Compound & Symmetry & System & Functional & Remark & Result \\
\hline
c-indium oxide & - & gallium-for-indium substitution neighboring a vacant indium site, on the In site with 6 O neighbours at a mean 2.19 Å and the In site with 6 O neighbours at a mean 2.19 Å, net spin 2 μB at charge +1 and 1 μB at charge 0 & HISS + one-dimensional multiphonon theory with HSE06 coupling & the same atoms are lower as another defect; the host also self-traps holes; from an extrapolated curve; such values missed their lab check badly, and real capture can be far faster & direct multiphonon capture cross-section at 300 K (hole capture at charge 0) 2.8e-15 cm² \\
β-gallium oxide & C2/m, No. 12 & sulfur-for-oxygen substitution neighboring a vacant gallium site, on the Ga site with 4 O neighbours at a mean 1.84 Å and the O site with 3 Ga neighbours at a mean 1.87 Å, net spin 0 μB at charge +3 and 1 μB at charge +2 & HISS + one-dimensional multiphonon theory with HSE06 coupling & it has rearranged away from the named sites; the same atoms are lower as another defect; one charge is never the lowest (negative U); from an extrapolated curve; near or past the s-wave limit, so it only shows fast capture; such values missed their lab check badly, and real capture can be far faster & direct multiphonon capture cross-section at 300 K (electron capture at charge +3) 8.3e-13 cm² \\